First-principles data

According to DFT-r2SCAN, a nearest-neighbor Nb(Sn)–Ga(Sn) pair in tetragonal rutile tin dioxide (q = 0) has a Bader charge of Sn (one atom 4.7 Å from the defect's centre) of 2.58 e and a Bader charge of Sn (one atom 4.9 Å from the defect's centre) of 2.58 e.

At the DFT-r2SCAN level, a nearest-neighbor V(In)–Sn(In) pair in InGaZnO4 (IGZO) in P2/m (Ga and Zn ordered in rows, charge -2, on the In site with 6 O at 2.15 to 2.21 Å and the In site with 6 O at 2.17 to 2.23 Å, atom: Sn with 6 O at 1.99 to 2.19 Å, part of the defect) shows a Bader charge of Sn (ground state) of 2.50 e.

According to r2SCAN (VASP), Sn on Ga's site at the coherent twin boundary on (111) in GaP in F-43m (a rotation twin, charge +1) has a Bader charge of Sn (on the site nearest the fault plane) of 1.0 e, a shortest Sn-P distance (on the site nearest the fault plane) of 2.499 Å, a displacement of Sn off its site (on the site nearest the fault plane) of 0.01 Å, a Bader charge of Sn (far from the fault) of 1.0 e, a shortest Sn-P distance (far from the fault) of 2.496 Å and a displacement of Sn off its site (far from the fault) of 0.01 Å.

According to DFT-r2SCAN, interstitial Sn in amorphous Ti42C17N41 (optimized from starting points in the largest free-volume pockets, avg. over sites) (remark: a learned potential made the glass) has a Bader charge of Sn (at rest) of 0.72 e, a Bader volume of Sn (at rest) of 21.1 Å³, a magnetic moment of Sn (at rest) of 0.0 μB and a distance from Sn to its nearest atom (at rest) of 2.21 Å.

According to DFT-r2SCAN, Sn substituted at the Ta position in non-crystalline Ta50Si20N30 (averaged over the different sites) (remark: a learned potential made the glass) has a Bader charge of Sn of 0.42 e, a Bader volume of Sn of 18.1 Å³, a magnetic moment of Sn of 0.0 μB and a distance from Sn to its nearest atom of 2.28 Å.

At the DFT-r2SCAN level, Sn on Mg's site in MgO in Fm-3m (charge 0, atom: Sn with 6 O at 2.30 to 2.31 Å, part of the defect) shows a Bader charge of Sn (ground state) of 1.33 e.

At the DFT-r2SCAN level, Sn(N) in Ta2N (ditantalum nitride) in P-31m (most favorable crystallographically distinct site) shows a Bader charge of Sn of -1.07 e, a magnetic moment of Sn of 0.0 μB, a relaxation volume of 25.6 Å³, a shortest Sn-Ta distance of 2.53 Å and a shortest Sn-N distance of 3.15 Å.

At the r2SCAN+rVV10 level, lone Sn atom on a substrate-free pristine 1T-PtSe2 single layer (relaxed adsorption geometry) shows a Bader charge of Sn of 0.77 e, a Hirshfeld moment of Sn of 0.00 μB, a net spin moment of 0 μB and a shortest Sn-Se distance of 2.77 Å.

At the r2SCAN+rVV10 level, single tin adatom on suspended monolayer InSe without defects (relaxed adsorption geometry) shows a Bader charge of Sn of 0.89 e, a Hirshfeld moment of Sn of 0.00 μB, a net spin moment of 0 μB and a shortest Sn-Se distance of 2.67 Å.

At the DFT-r2SCAN level, a nearest-neighbor Sn(Zn)–Li(Zn) pair in zincite (zinc oxide) (charge +1, atom: Sn with 5 O at 1.97 to 2.15 Å, part of the defect) shows a Bader charge of Sn (ground state) of 2.39 e.

At the DFT-r2SCAN level, a nearest-neighbor O(i)–Sn(Hf) pair in m-hafnia (charge +2, atom: Sn with 7 O at 2.04 to 2.44 Å, part of the defect) shows a Bader charge of Sn (ground state) of 2.55 e.

According to r2SCAN on r2SCAN+rVV10 geometries, a Sn atom (in C4H12N2Sn, which has no bond to the surface; bonded to 2 N) of reacted Sn(NMe2)4 (split into C4H12N2Sn (with no bond to the surface), C2H6N (on Si) and C3H9N (with CH3 from the slab, with no bond to the surface)) on trimethylsilylated α-cristobalite SiO2(101) (2.4 OSiMe3/nm², 2.4 OH/nm²) (coverage 0.61 × 10¹⁴ cm⁻²) (remark: one of several forms of this termination; other products may be lower) has a Bader charge of Sn (ground state) of 1.16 e, a Bader charge of Sn (with the core hole, counting its charge) of 1.54 e and an adsorbate's gain of Bader electrons with the core hole (which overstates the charge transfer) of 0.13.